DFT results

| crystal | symmetry | theory | volume [Å3/atom] |
|---|---|---|---|
| La2NiO3(O2) | Cc | r²SCAN+U | 12.9 |